First-principles data

Task: estimate the r2SCAN+rVV10 result for a full inhibitor layer of acetylacetone (enol) (bound by Hacac + OH* → C5H7O2* + H2O) on amorphous Al2O3 with 7.2 OH per nm² (1.11 nm² cell, 3.6 molecules per nm²) (remark: this method missed its lab check on layers' densities and losses; one patch of a glass that a learned potential made; the slab has a lower form).
Answer: mean reaction energy per molecule -0.31 eV and reaction energy of putting back the most weakly held molecule 0.06 eV